Calculated properties

Within r²SCAN+D3(BJ)-ATM, the (010) surface of TaVWSi6 (Fmm2) (4.0 Å film) is found to have a work function Φ of 4.42 eV. Within optB88-vdW, tetragonal MgTi2Pt2 (100) (P4/mbm) (11.3 Å slab) is found to have a work function Φ of 4.23 eV. Within HSE12s, a thin (100)-oriented layer of AgIn (≈13-Å-thick layer with the outermost In substituted by Al, indices in the ordered crystal's lattice basis) is found to have a work function Φ of 4.30 eV. A thin (110)-oriented layer of Ta3Cr (about 9 Å thick, with tungsten in place of the outermost chromium) was studied in optPBE-vdW, where its work function Φ equals 4.91 eV. tetragonal La5Au (110) (P4/mmm) (5.3 Å slab) was studied in PBEsol, where its work function Φ equals 2.97 eV. Within BEEF-vdW, a thin (001)-oriented layer of Y5InTe4 (≈9-Å-thick layer with the outermost In substituted by Tl, indices in the ordered crystal's lattice basis) is found to have a work function Φ of 3.41 eV. Within LDA, orthorhombic YZr5In6 (001) (Immm) (20.0 Å slab) is found to have a work function Φ of 4.17 eV. Within PBEsol, hexagonal Au5Cu (10-10) (P-62m) (17.0 Å slab) is found to have a work function Φ of 5.08 eV. Within r2SCAN, tetragonal Mg4LaIr2 (100) (P42/mnm) (8.4 Å slab) is found to have a work function Φ of 3.67 eV. A neutral Te vacancy defect (Vac_Te) (next to 3 Hf) in a sheet of Hf2NbTe6 (27-site supercell) was studied in optB88-vdW, where its work function Φ equals 4.86 eV. Within HSE06, L10 TaIr (110) (8.1 Å slab) is found to have a work function Φ of 4.73 eV. orthorhombic Ta4Pd (010) (Fmmm) (9.0 Å slab) was studied in r2SCAN, where its work function Φ equals 4.67 eV. Within HISS, tetragonal ZrAg5 (110) (P4/mmm) (6.2 Å slab) is found to have a work function Φ of 4.01 eV. Within PBEsol, the (100) surface of Cs2IrFCl5 (I4mm) (7.1 Å film) is found to have a work function Φ of 5.80 eV. tetragonal TiTa2NbC4 (110) (P4mm) (6.6 Å slab) was studied in PBEsol (remark: doubtful), where its work function Φ equals 3.49 eV. The (100) surface of Y2ScGe2 (P4/mbm) (7.3 Å film) was studied in r2SCAN, where its work function Φ equals 3.08 eV.